DFT results

- Eu₂RhSi₃ [P6/mmm]: PBE+U magnetization M 0.00 μB per atom
- Ga₂Al₅ [C2/m]: DFT (PBEsol) density of states within about 0.2 eV of the Fermi energy 0.378 states/eV per atom
- cubic BaTiO₃ [Pm-3m], at 4 GPa: HSEsol calculated lowest direct band-gap energy E_dir 3.143 eV; vs expt.: BaTiO3 (Pm-3m) at ambient pressure: band gap = 3.41 eV (thermal gap from high-temperature equilibrium conductivity (above 600 C), conductivity minimum vs PO2)
- NiPdSi₂ [P2₁], biaxially strained by +4.5% in the (100) plane: DFT (PBEsol) density of states within about 0.2 eV of the Fermi energy 0.241 states/eV per atom, ΔE vs. the undeformed cell 17.23 meV/atom, direction-averaged in-plane stress σ_ip (positive for tension) 2.805 GPa
- VPd₅Br₂, 2D form: DFT (PBE) magnetization M 0.13 μB per atom
- Li₆ZnCl₈ [Fm-3m]: DFT (PBEsol) (remark: doubtful) directionally averaged hole effective mass (harmonic mean) 1.500 m_0
- AgReO4 [I41/a], +3.6% biaxial strain in the (100) plane, other dimensions held: WC average electron effective mass 1.01 m_0
- zinc-blende GaN: DFT (r2SCAN) calculated lowest direct band-gap energy E_dir 2.123 eV; vs expt.: band gap = 3.3 eV (cubic)